According to PBEsol on r2SCAN+rVV10 geometries, a perovskite (BaTiO₃)_8 cell with 1 O missing and Zn occupying 1 of the Ti positions (lowest arrangement found, stress-free, space group Cm, pseudocubic axes a ≤ b ≤ c) (remark: not checked against measurements) has an average barium Born charge along a of 2.70 e, a mean Born effective charge Z*bb of Ba of 2.70 e, a mean Ba Born charge Z* parallel to the c axis of 2.92 e, an average titanium Born charge along a of 6.28 e, a mean Born effective charge Z*bb of Ti of 6.28 e and a mean Ti Born charge Z* parallel to the c axis of 5.46 e.